α-cristobalite SiO2(101) with 4.9 single silanols per nm², band of the In-O stretch of O bonded to Hf and In (one mode per cell) at the reacting site after the step Hf-O-H* + InMe3 → Hf-O-InMe2* + CH4 (earlier: HfCl4 binds at O-H and loses Cl as HCl, then H2O replaces the grafted group's Cl with OH, releasing HCl (three times)), 1.6 nm² cell / GGA-PBEsol (remark: the product may have lower forms) / mean length of the bonds involved in the stretch: 2.163 Å